Calculated properties

| Compound | Symmetry | System | Functional | Remark | WF [eV] |
|---|---|---|---|---|---|
| SnGeSe4 | - | Sb_Sn defect in a sheet, 1 in 4 | HSE06 | doubtful | 5.6 |
| Zr4AuAs(101) surface | P4/mcc | 8.4 Å film | HSE06 | - | 3.6 |
| Ta2W4Mo(010) surface | Cm | 9.0 Å film | r2SCAN+SOC | - | 4.7 |
| Hf2TaRu(110) surface | P4/mmm | 11.3 Å film | r2SCAN+SOC | - | 4.3 |
| PdAl | - | film, in (110) orientation,, about 10 Å thick, with Zn for the outermost Al | PBEsol | - | 4.4 |
| HfZrAsP(11-20) surface | P-3m1 | 9.2 Å film | PBEsol | - | 4.0 |
| La4GeSb | - | (001) film, about 9 Å thick (on the ordered crystal's own axes), with Bi for the outermost Sb | LDA | - | 3.9 |
| Ba3SnCl2 | - | film, in (010) orientation,, about 10 Å thick (on the ordered crystal's own axes), with Pb for the outermost Ba | PBEsol | - | 4.2 |
| Ta2Mo | C2/m | (100) surface, 16.0 Å film | PBEsol | - | 4.0 |
| Mn3Ge(311) surface | Pm-3m | 6.5 Å film | PBEsol | doubtful | 4.3 |
| Ni3InAl2(110) surface | P4/mmm | 6.2 Å film | r²SCAN | - | 4.7 |
| Ti4Nb3(001) surface | I4/mmm | 11.1 Å film | PBEsol | - | 3.8 |
| Ta7Cr6 | - | film, in (10-11) orientation,, about 8 Å thick, with Fe for the outermost Cr | PBEsol | - | 4.3 |
| CaAuZn3(110) surface | Cmcm | 10.2 Å film | LDA | - | 3.6 |
| Hf4SnC2Se(11-20) surface | P-6m2 | 5.0 Å film | HSE06 | - | 3.5 |
| ZrNi2Si2(100) surface | I4/mmm | 5.6 Å film | r²SCAN | - | 4.6 |